First-principles data

Crystal  Space group  Theory  Result  expt.
Zr6MnBi2  P-62m  r2SCAN meta-GGA  D_calc 8.30 g cm⁻³; energy relative to competing phases -25 meV/atom; crystal binding energy relative to isolated atoms 5.00 eV per atom; total density of states (TDOS) at EF 0.55 per eV per atom  -
Nd3BiO6  Ia-3  r2SCAN meta-GGA  D_calc 7.11 g cm⁻³; energy relative to competing phases 42 meV/atom  -
cobaltite (cobalt sulfarsenide)  -  r2SCAN meta-GGA  D_calc 6.41 g cm⁻³; energy relative to competing phases 6 meV/atom; crystal binding energy relative to isolated atoms 3.99 eV per atom  density = 6.28 g/cm³ (cobaltite, 298 K, X-ray cell volume)
CdIn2GeN4  Pmn21  r²SCAN+rVV10  D_calc 6.87 g cm⁻³; energy relative to competing phases -3 meV/atom; crystal binding energy relative to isolated atoms 3.89 eV per atom  -